Calculated properties

With rev-vdW-DF2, we obtain for Ru(acac)(CO) adsorbed on Al/Ru-terminated RuAl(110) (acac: acetylacetonate) a nearest-neighbour Ru_ads–Al_surf distance of 2.38 angstrom, a shortest Ru-Ru bond length at the adsorbate/surface interface of 2.73 angstrom, a nearest-neighbour C_ads–Ru_surf distance of 2.02 angstrom, a nearest-neighbour O_ads–Ru_surf distance of 2.08 angstrom, a nearest-neighbour O_ads–Al_surf distance of 1.94 angstrom and a d_max(C-C) within the adsorbate of 1.52 angstrom.